Compound & Space group & System & Theory & Remark & Result \\
\hline
ZrPdTe$_{4}$ & P$\bar{3}$m1 & substitutional Hf on the Zr site (Hf$_{\mathrm{Zr}}$), 1 in 4 & LDA & - & density of electronic states g(E) within roughly 0.4 eV on either side of the Fermi level 0.469 states/eV per atom \\
VCr2Mn3 & P4/mmm & Co substituting for Cr, 1 in 8 & r2SCAN+rVV10 & doubtful: the cells may be in different spin or electronic states, so their differences needn't come from the stated change & density of electronic states g(E) within roughly 0.4 eV on either side of the Fermi level 0.507 states/eV per atom \\
Sc2InS & R-3m & Cl substituting for S, 1 in 7 & HSE06 & - & density of electronic states g(E) within roughly 0.4 eV on either side of the Fermi level 0.370 states/eV per atom \\
HfTa$_{2}$Cr$_{8}$Al & P3m1 & - & HSE12 & - & density of electronic states g(E) within roughly 0.4 eV on either side of the Fermi level 0.396 states/eV per atom \\
PdNi$_{5}$ & P$\bar{3}$m1 & substitutional Pt on the Ni site (Pt$_{\mathrm{Ni}}$) (site 3 of 3), 5% Pt & HSE06 & - & density of electronic states g(E) within roughly 0.4 eV on either side of the Fermi level 0.356 states/eV per atom; spin polarization P close to the Fermi level -29.31 %; total spin magnetic moment of the cell 19.6 Bohr magnetons; maximum local spin moment 1.223 Bohr magnetons \\
Sr2Ir3AuGa4 & C222 & Al substituting for Ga (site 1 of 3), 1 in 12 & HSE06 & - & density of electronic states g(E) within roughly 0.4 eV on either side of the Fermi level 0.379 states/eV per atom \\
MgCrPd6 & Pmmm & Cu substituting for Cr, 1 in 4 & PBEsol & - & density of electronic states g(E) within roughly 0.4 eV on either side of the Fermi level 0.986 states/eV per atom; spin polarization P close to the Fermi level 6.25 %; total spin magnetic moment of the cell 2.807 Bohr magnetons; maximum local spin moment 2.837 Bohr magnetons \\
NiNb$_{2}$S$_{4}$Se$_{2}$ & - & substitutional Sb on the S site (Sb$_{\mathrm{S}}$) (next to 3 Nb) in a sheet, 1 in 12 & HISS & - & density of electronic states g(E) within roughly 0.4 eV on either side of the Fermi level 0.139 states/eV per atom \\
Rh$_{2}$AlGaGe & Cm & - & PBEsol & - & density of electronic states g(E) within roughly 0.4 eV on either side of the Fermi level 0.453 states/eV per atom; mixing enthalpy with respect to P$\bar{3}$m1 Rh$_{2}$Ga$_{2}$Ge and P$\bar{3}$m1 Rh$_{2}$Al$_{2}$Ge -1.245 meV/atom \\
IrCo$_{6}$Pt & Pmmm & substitutional Au on the Co site (Au$_{\mathrm{Co}}$) (site 3 of 3), 1 in 24 & PBEsol & - & density of electronic states g(E) within roughly 0.4 eV on either side of the Fermi level 1.242 states/eV per atom; spin polarization P close to the Fermi level -37.87 %; total spin magnetic moment of the cell 40.31 Bohr magnetons; maximum local spin moment 1.803 Bohr magnetons \\
NbV$_{2}$Ga$_{2}$ & P4/mbm & - & HSE06 & - & density of electronic states g(E) within roughly 0.4 eV on either side of the Fermi level 0.402 states/eV per atom \\
LaPd$_{8}$Cu$_{4}$ & C2/m & - & r2SCAN+SOC & - & density of electronic states g(E) within roughly 0.4 eV on either side of the Fermi level 0.672 states/eV per atom \\
La8P4S3 & C2/m & neutral S vacancy (site 1 of 2), 30-atom cell & PBEsol & - & density of electronic states g(E) within roughly 0.4 eV on either side of the Fermi level 0.682 states/eV per atom \\
Sr$_{2}$AgZn$_{4}$Ga$_{3}$ & C222 & - & AM05 & - & density of electronic states g(E) within roughly 0.4 eV on either side of the Fermi level 0.421 states/eV per atom \\
Sc$_{5}$SiS$_{4}$ & I4/m & - & SCAN & - & density of electronic states g(E) within roughly 0.4 eV on either side of the Fermi level 0.411 states/eV per atom \\
BaPdRhGe$_{2}$ & I$\bar{4}$m2 & substitutional Au on the Pd site (Au$_{\mathrm{Pd}}$), 1 in 5 & rev-vdW-DF2 & - & density of electronic states g(E) within roughly 0.4 eV on either side of the Fermi level 0.656 states/eV per atom \\